compound & space group & system & measured & functional & remark & result \\
\hline
ZnBaOS & Cmcm, no. 63 & +1.2% biaxial strain in the (100) plane & - & PBEsol & - & energy difference ΔE with respect to the unstrained lattice 1.790 meV atom⁻¹; mean in-plane stress (negative in compression) 1.523 GPa \\
TiNiCdTe$_4$ & - & nanosheet, +0.5% biaxial strain in its plane & - & PBE & - & N(E) within ~0.2 eV of E$_F$ 0.824 states/eV per atom; spin polarization around the Fermi energy -2.34 %; maximum local spin moment 0.153 μB; energy difference ΔE with respect to the unstrained lattice 0.180 meV atom⁻¹; average in-plane stress (tensile positive) 0.476 N/m \\
Al$_5$PAs$_4$ & I$\bar{4}$, no. 82 & -4.5% biaxial strain in the (001) plane, other dimensions held & - & PBE & - & frequency of the lowest Γ-point optical mode (negative values denote imaginary frequencies) 107.4 cm⁻¹ \\
bromargyrite (AgBr) & - & -1% biaxial strain in the (111) plane & - & PET-MAD-S 1.6+D3(BJ) (machine-learned potential) & - & energy difference ΔE with respect to the unstrained lattice 0.185 meV atom⁻¹; mean in-plane stress (negative in compression) -0.175 GPa \\
AlGa$_2$PAs$_2$ & I$\bar{4}$m2, no. 119 & - & - & PBEsol & - & formation enthalpy -0.37 eV per atom \\
RuPtNi2Si4 & Pm & - & - & PBE & - & N(E) within ~0.2 eV of E$_F$ 0.357 states/eV per atom \\
rock-salt HfC & Fm$\bar{3}$m, no. 225 & - & bulk modulus 242 GPa (B1 NaCl, 298 K) & PBE & - & bulk modulus B$_0$ 241 GPa \\
Pt$_4$SiGe$_3$ & I4mm, no. 107 & - & - & r²SCAN & doubtful: it includes the strain energy of another functional's geometry & formation enthalpy -0.43 eV per atom \\
GeBi2Se2Te2 & - & sheet & - & rVV10 & doubtful & valence band maximum below the vacuum level 6.03 eV \\
MoNbTa$_2$C$_4$ & Cm, no. 8 & +2.4% biaxial strain in the (001) plane & - & PET-OMAD-S (machine-learned potential) & - & energy difference ΔE with respect to the unstrained lattice 19.81 meV atom⁻¹; mean in-plane stress (negative in compression) 11.99 GPa \\
Mg16Eu2Pt7 & Cmmm & - & - & PBE+U & - & magnetic moment per atom 0.57 μB per atom \\
Al5P4As & I-4 & -2.4% uniaxial strain along [001] & - & HSE06@PBE & - & calculated electronic band gap 2.03 eV \\
GaB$_3$N$_2$As$_2$ & Pmm2, no. 25 & - & - & WC & doubtful: it includes the strain energy of another functional's geometry & formation enthalpy 0.04 eV per atom \\
Sn$_2$ZnNi & P$\bar{3}$m1, no. 164 & - & - & SevenNet-l3i5 (machine-learned potential) & - & bulk modulus B$_0$ 64 GPa \\
GaAlP2 & P-4m2 & - & - & PBE & - & a 3.896 Å; length of lattice vector c 10.99 Å; theoretical density 3.157 g/cm^3; mean nearest-neighbour (NN) spacing 2.382 Å; min. Ga–1NN distance 2.384 Å; longest Ga–neighbour distance in the first coordination sphere 2.388 Å \\
Al$_4$GeSiS$_{10}$ & Pmn2$_1$, no. 31 & - & - & PBE & - & hole effective mass (harmonic mean over directions) 1.890 m0 \\